Calculated properties

## perovskite SrTiO3 with 2 Sr replaced by Bi and 2 Ti by Sc in a supercell of 8 formula units, one special quasirandom structure, stress-free
r2SCAN+rVV10 results
remark: not checked against measurements
excess energy over a mechanical mixture of 0.75 perovskite SrTiO3 and 0.25 perovskite BiScO3: 84.8 meV per formula unit